Calculations on a (0001)-oriented V3N2 surface (space group R-3c, rhombohedral) (4.7 Å thick film) with PET-OMAD-S (machine-learned potential) yield a surface energy of 2.81 J/m².
With PBEsol, we obtain for Y on the La site (17-fold site) in La3Ru2Zn9 (space group C2/m, monoclinic) (sublattice concentration 1/6) a density of states within about 0.4 eV of the Fermi level of 0.628 states/eV per atom.
With rVV10, we obtain for W2Mo3S5Se5 (space group Cm) an energy of formation of -0.74 eV per atom.
With HSE12, we obtain for neutral antisite S on the Sn sublattice in TiSnS4 (space group P222_1, orthorhombic) (24-atom supercell) a calculated widest gap near the Fermi level of 1.787 eV and a calculated gap between filled and empty levels of 1.787 eV.
Calculations on In3Ga2Al3As8 (space group P222, orthorhombic) with HSE06 yield a calculated widest gap near the Fermi level of 1.366 eV and a calculated gap between filled and empty levels of 1.366 eV.
With PBEsol, we obtain for HfTiMoCu (space group P4mm) a volume of 15.9 Å³ per atom.
With TASK, we obtain for a (111)-oriented Ba2MgH6 surface (space group Fm-3m, cubic) (13.8 Å thick film) an ionization potential of 3.97 eV.
With LDA, we obtain for the (100) surface of HfCuSi2 (space group P4/nmm) (9.1 Å film) a density of states within about 0.2 eV of the Fermi level of 0.513 states/eV per atom.
With r2SCAN, we obtain for a (100)-oriented AlBAs2 surface (space group P-4m2, tetragonal) (16.4 Å thick film) an ionization potential of 4.84 eV.
With PBEsol, we obtain for a neutral Pd vacancy (10-fold site) in Ca3Pd4Bi2 (space group C2/m, monoclinic) (36-atom cell, μ_i = μ_i(pure element)) a defect formation energy of 0.42 eV.
Calculations on a (010)-oriented Sc3TeSe surface (space group P2_1/m, monoclinic) (7.8 Å thick film) with PBEsol yield a surface energy of 1.11 J/m².
Calculations on MnPtSeS3 (space group Pm, monoclinic) with SCAN+rVV10 (remark: not the ground state) yield a net moment of 0.50 μB per atom.